tetragonal NbOBr$_{3}$ (niobium oxide tribromide) (P$\bar{4}$2$_{1}$m), point defect $\mathrm{I_{Br}}$ (1-fold site), site fraction 1/24; r2SCAN+rVV10; calculated widest gap near the Fermi level: 1.872 eV; calculated gap between filled and empty levels: 1.872 eV
Ta2TiCr3P3 (Amm2); rSCAN (remark: doubtful: it includes the strain energy of another functional's geometry); energy of mixing from TaCrP and TiCrP in the P-62m structure: -28.11 meV/atom
Pd2SeS3 (P21); HSE12s; density of states within about 0.4 eV of the Fermi level: 0.011 states/eV per atom
orthorhombic Zr$_{3}$GeO(110) surface (Cmcm), film thickness 6.7 Å; r2SCAN+D3(BJ); surface energy: 2.19 J/m²
wurtzite MnTe (P63mc), (11-20) surface, 8.9 Å film; r²SCAN (remark: not the ground state); largest spin moment on one atom: 4.485 μB
orthorhombic TaPd$_{2}$ (Immm), point defect $\mathrm{Ti_{Pd}}$, site fraction 1/18; r²SCAN; lattice constant a: 2.831 Å; lattice constant b: 3.897 Å; lattice constant c: 8.496 Å; mean distance from the doped site to its 12 nearest neighbours: 2.806 Å; change in volume per atom: 0.588 %
orthorhombic Ag$_{2}$Au$_{2}$AsF(010) surface (Fdd2), film thickness 7.1 Å; SCAN (remark: doubtful: it includes the strain energy of another functional's geometry); surface energy: 0.21 J/m²
BiSbTe3 (Pmn21), sheet, 1 layer; PET-MAD-S 1.6+D3(BJ) (machine-learned potential); cleavage energy: 0.33 J/m²
orthorhombic TiAl$_{5}$ (Cmmm); EAM (force field) (remark: doubtful: it relaxed to a cell whose proportions differ from the given one's by over 8%); volume: 16.5 Å³ per atom
LaAuGe (P-6m2); PBEsol+D3(BJ); density of states within about 0.2 eV of the Fermi level: 0.692 states/eV per atom; mean Fermi velocity: 2.993 10⁵ m/s
trigonal BaAl$_{2}$Ti$_{2}$O$_{8}$(10$\bar{1}$1) surface (P$\bar{3}$), film thickness 8.2 Å; HSEsol+SOC; electron affinity: 1.94 eV
orthorhombic Cs$_{2}$CuMnI$_{5}$Cl (Fmm2); GGA-PBEsol; hole mass (harmonic mean over directions): 0.524 m_e; highest zone-centre vibration of the computed cell: 331.3 cm⁻¹; largest spin moment on one atom: 3.713 μB